Calculated properties

formula & symmetry & functional & volume [Å³/atom] \\
\hline
CoFeN2 & P-4m2 & PET-OMat-S (machine-learned potential) & 9.5 \\